Calculated properties

Crystal & Space group & Method & Result \\
\hline
C17H19NO2 & P-1, #2 & r2SCAN+rVV10 & ⟨V_Bader⟩(C) 10.1 Å³; ⟨V_Bader⟩(H) 6.6 Å³; ⟨V_Bader⟩(O) 13.9 Å³; ⟨V_Bader⟩(N) 16.2 Å³ \\
YAu4Sb & F-43m & r²SCAN & mean atomic volume 21 Å³/atom \\
dimagnesium silicate (Mg2SiO4) & Fddd, #70 & r²SCAN & elastic constant C44 37.0 GPa; elastic constant C55 91.1 GPa; elastic constant C66 61.8 GPa \\
CoNi & C2, #5 & r²SCAN & bulk modulus 223 GPa \\
K2SmP2S7 & C2, #5 & r2SCAN+rVV10 & hole effective mass along [010] 0.83 mₑ; hole effective mass along [100] 1.6 mₑ; out-of-plane hole effective mass (⊥ ab) 16 mₑ \\
ordered Hf0.25Ti0.75Ga & Pmma, #51 & r²SCAN & N(E_F) 0.57 per eV per atom \\
BaSr2CaNi & P4/mmm, #123 & r²SCAN & mean atomic volume 44 Å³/atom \\
Pb2MgO5 & Cmcm, #63 & r²SCAN & mean atomic volume 15 Å³/atom \\